According to GGA-PBEsol, MgZn₂O₃ [P6₃mc] (+2.4% uniaxial strain along [1-100], other dimensions held) has an energy relative to the unstrained cell of 3.934 meV/atom and a uniaxial stress, positive in tension of 4.715 GPa.
At the GGA-PBEsol level, ScCu₂InO₄ [C2/m] (-1.5% biaxial strain in the (001) plane) shows an energy relative to the unstrained cell of 4.383 meV/atom and a mean in-plane stress, positive in tension of -3.497 GPa.